Computed values

According to PET-OMat-S (machine-learned potential), Fe2Mn3 (I4/mmm) (remark: not the ground state) has a bulk modulus of 183 GPa. At the r²SCAN level, HfGeO4 (R-3m) shows a formation energy of -2.65 eV per atom. According to PBE, Mg3AlGaO6 (R3m) (remark: doubtful) has a hole mass (harmonic mean over directions) of 3.785 m_e. At the r²SCAN+SOC level, W4VGe3Si7 (Cm) shows a density of states within about 0.4 eV of the Fermi level of 0.233 states/eV per atom. At the PBE level, ordered Hf0.25Zr0.25Ti0.5Si2 (Amm2) (+1% equibiaxial strain in (001)) shows a density of states within about 0.4 eV of the Fermi level of 0.284 states/eV per atom. According to PBEsol, ordered Cd0.5Hg0.5Te (P-4m2) (+2% equibiaxial strain in (100)) has a lowest optical phonon at the zone centre (negative if imaginary) of 24.52 cm⁻¹. At the MACE-MPA-0 (machine-learned potential) level, ZrSi7C8 (P3m1) (remark: without LO-TO splitting) shows a highest zone-center phonon of 857 cm⁻¹. In experiments on unstrained CuInSe2 (chalcopyrite, I-42d), the band gap is 1.04 eV. According to HSE06, chalcopyrite CuInSe2 (I-42d) (+1.5% shear strain between [100] and [001]) has a calculated band gap of 0.74 eV. According to PET-OMat-S (machine-learned potential), ordered AlSb0.25As0.75 (P3m1) has an elastic constant C44 of 29.57 GPa, a Poisson's ratio (Hill average) of 0.259, a Vickers hardness (empirical estimate) of 5.193 GPa, a longitudinal speed of sound in a polycrystal of 5.309 km/s, a transverse speed of sound in a polycrystal of 3.027 km/s and an elastic Debye temperature of 341.9 K. According to r²SCAN, Cs2TeBrF6 (Fm-3m) (lattice parameters set to Cs2SeBrF6 values) has a density of states within about 0.2 eV of the Fermi level of 0.364 states/eV per atom. According to PBE+U, CrRuO4 (Pc) has a magnetic moment of 0.00 μB per atom. In the lab, unstrained PtCs2Cl6 (cubic I1_1, Fm-3m) shows a refractive index of 1.757 (at 589 nm). At the PBEsol level, vacancy-ordered double perovskite PtCs2Cl6 (+1% [111] uniaxial strain, lateral dimensions fixed) shows a lowest optical phonon at the zone centre (negative if imaginary) of 47.43 cm⁻¹, a mean electronic relative permittivity of 3.212 and a long-wavelength refractive index (mean over directions) of 1.792.